DFT results

When BiGe6As [R3m] is calculated with HSE06, the calculated band-gap energy is 0.00 eV. We ran TM on osmium ruthenium iron phosphide (OsRuFe2P4) [Pm] (remark: doubtful: it includes the strain energy of another functional's geometry) and found that its ΔEf is -0.54 eV atom⁻¹. We ran r2SCAN on strontium scandium gold oxide (Sr2ScAuO6) [Fm-3m] (under 6 GPa pressure) and found that its calculated lowest direct bandgap is 2.022 eV. When SiCl4 [I-43m] (in the unit cell of SiBr4) is calculated with HSE06+D3, the calculated band-gap energy is 7.25 eV. When Sn2Ge5Se3Te4 [Cm] is calculated with r2SCAN, the unit-cell edge length a is 42.34 Å, the lattice constant b is 4.143 Å, the unit-cell parameter c is 4.529 Å, the theoretical density is 5.635 g/cm^3, the mean NN distance is 2.724 Å and the β (conventional cell) is 90.85 °. When intermetallic Zr6CuZn [Pm-3] is calculated with r2SCAN, the volume per atom is 20.4 Å3/atom. When tungsten vanadium silicide (W3VSi8) [Cmmm] is calculated with MACE-MPA-0 (machine-learned potential), the lowest Γ-point phonon frequency excluding acoustic modes (imaginary reported as negative) is 117.2 cm-1. We ran HSE06 on NaBrF6 [R-3m] (remark: doubtful: two programs disagree under PBEsol) and found that its mean bond length between the Na site and its 12 nearest neighbours is 3.047 Å.